short-circuited Ru(0001)/Hf₀.₅Zr₀.₅O₂(111)/Ru(0001) capacitor with a polar Pca2_1 film, 6 cation planes thick, ordered alloy, hcp Ru strained to fit the film, abrupt single-domain model, polarization counted from cubic fluorite, with W in place of the metal of the electrode's first plane at its top interface, polarized toward the top interface, planes counted from the interface that the polarization points away from by r²SCAN+rVV10 (remark: not checked against measurements; the film became distorted at an interface) -> mean QTAIM charge of the cations in cation plane 1 2.56 e, mean QTAIM charge of the cations in cation plane 2 2.67 e, mean QTAIM charge of the cations in cation plane 3 2.67 e, mean QTAIM charge of the cations in cation plane 4 2.67 e, mean QTAIM charge of the cations in cation plane 5 2.67 e, mean QTAIM charge of the cations in cation plane 6 2.39 e